Computed values

r²SCAN+rVV10 run on adsorbed Ag cluster of size n = 6 on Ag(111), not reacted with the substrate (remark: this method missed its lab check) finished: energy of the heaped or upright form less the flat-lying form = 0.31 eV
r²SCAN on r²SCAN+rVV10 geometries run on amorphous SiCN:H dielectric whose H atomic fraction is 39% (represented by Si36N22C28H54), reaction Si-H + HBr → Si-Br + H2 of one molecule with one Si-H bond, one site selected for low final-state energy, d(Si–H) = 1.49 Å, attacked Si with 1 H and 3 N neighbors, leaving H with 1 Si (remark: barely checked against measurements; the glass is a bond-switching model; other bonds change too; probably about 0.2 eV too low, to judge by coupled cluster on molecules) finished: TS energy (relative to the isolated molecule and bare glass) = 1.24 eV, activation energy Ea from the lowest-energy pre-reaction state at the bond = 0.70 eV
LAK on r²SCAN geometries run on non-crystalline In–Ga–Zn oxide with [In]:[Ga]:[Zn] = 1:3:2, O atom (neighbours Ga at 1.86 Å (which has 4 O), In at 2.13 Å (4 O), In at 2.24 Å (6 O); 2.14 Å from the defect) at an O vacancy holding one H (charge 0; as H on metal; the missing O was bonded to 1 In, 1 Ga and 2 Zn; nearest metals Ga at 1.6 Å, Zn at 1.9 Å, In at 2.6 Å, Zn at 2.6 Å and Zn at 3.6 Å) (remark: not checked against measurements; a learned potential made the glass; it may ionize in a larger cell; this form is never the stable one in HSE06) finished: isotropic ¹⁷O hyperfine constant a_iso = -69.0 MHz, oxygen-17 principal hyperfine parameter A of smallest magnitude = -52.0 MHz, ¹⁷O hyperfine principal value (intermediate in magnitude) = -53.0 MHz, ¹⁷O hyperfine coupling Azz (largest-magnitude principal value) = -101 MHz
transition-state theory on HSE06-D3(BJ)//r²SCAN+rVV10 run on hydrogen-passivated (2×1) reconstruction of the silicon (001) surface, outside the reaction site, reaction AsH2* + H* → AsH* + H2(g) (elimination from an adsorbed fragment; the group's H leaves with the other site's H) at neighbouring atoms of two dimers in one row (Si-AsH2 and Si-H), surface supercell of 2.36 nm² (remark: not checked against measurements; a spin crossing wasn't calculated; its electronic state is in doubt; the saddle may be that of another motion) finished: log10[k(400 °C)/s⁻¹] = -1.2, log10[k(600 °C)/s⁻¹] = 2.4, log10[k(800 °C)/s⁻¹] = 4.6, log10[k(1000 °C)/s⁻¹] = 6.2
RPBE run on perfect crystal of C11b WSi2, mode I loading normal to (101) at 0 K, fixed cross-section, no shear, slip suppressed by the minimum cell size, tension positive finished: axial stress at an applied strain of 18% = 38.6 GPa, axial stress at an applied strain of 21% = 39.6 GPa, axial stress at an applied strain of 24% = 39.6 GPa, axial stress at an applied strain of 24.75% = 39.5 GPa, axial stress at an applied strain of 25.5% = 39.3 GPa, axial stress at an applied strain of 27% = 38.5 GPa
HSE06 (relaxed in HSE06) run on interstitial hydrogen in amorphous In2O3, 180-atom cell, configuration 1, Fermi energy at the conduction band edge, ½H2 reference (remark: a learned potential made the glass; the activation energy is too high, to judge by measurements) finished: E_f + Em (lowest formation energy, long-range migration barrier), q = +1 = -0.35 eV
transition-state theory with Eckart tunneling on PW6B95-D3(BJ)//ωB97X-D3(BJ) run on gas-phase silylation reaction TiCl4 + SiH4 → Ti(SiH3)Cl3 + HCl (remark: not checked against measurements) finished: log₁₀[k∞(100 °C)/(cm³ molec⁻¹ s⁻¹)] = -38.5, log₁₀[k∞(200 °C)/(cm³ molec⁻¹ s⁻¹)] = -33.0, log₁₀[k∞(300 °C)/(cm³ molec⁻¹ s⁻¹)] = -29.3, log₁₀[k∞(400 °C)/(cm³ molec⁻¹ s⁻¹)] = -26.7
r2SCAN run on lithium metatantalate (R3c, rhombohedral), LiNbO3-type crystal, [10-10] tensile test, cell otherwise free to relax finished: Young's modulus E in the linear elastic regime = 215 GPa
vdW-DF2 run on TiBr4 adsorbed on bare W(110), coverage 0.88 per nm², intact (remark: partly dissociated, with a bond stretched by over 18%; at best metastable, as a reacted form is lower in r2SCAN+rVV10) finished: length of the shortest adsorbate-to-surface Ti-W bond = 2.68 Å
r²SCAN+rVV10 run on aniline adsorbed on bare NiSi(010), in the setting Pnma, whose b is the shortest axis, molecular adsorbate, areal density 0.89 nm⁻² (remark: the thin slab distorts; the surface is metastable, as it has a lower form) finished: net charge of the adsorbed species by Bader partitioning = -1.30 e, ΔΦ = -1.12 eV
optB88-vdW//rev-vdW-DF2 run on an adlayer of atomic B on Rh(211), 1.07 nm² cell (remark: the surface itself rearranges) finished: E_f per adsorbate at 23.4 nm⁻² (average, referenced to BH3(g) and H2(g)) = -1.33 eV
HSE06-D3(BJ)//r²SCAN+rVV10 run on α-cristobalite SiO2 cut along the (101) plane and hydroxylated to 4.9 Q³ Si–OH groups per nm², etch step (*O)3Ge(OH) + HCl(g) → (*O)3GeCl + H2O(g) (HCl replacing OH; Ge in place of the reacting Si atom), in-plane cell area of 1.63 nm² finished: calculated thin-slab energy gap before the reaction step, taking surface states into account = 7.52 eV, pre-reaction highest occupied energy level of the slab with respect to vacuum = -9.22 eV, LUMO level of the slab before the etch step (E_vac = 0) = -1.70 eV, calculated electronic band gap of the thin slab model at the end of the step, including surface states, with any evolved gas removed = 7.34 eV, vacuum-referenced energy of the slab's highest occupied state after reaction and desorption of any volatile product = -8.98 eV, lowest unoccupied orbital energy ε_LUMO of the slab relative to E_vac (post-step, any volatile product removed) = -1.64 eV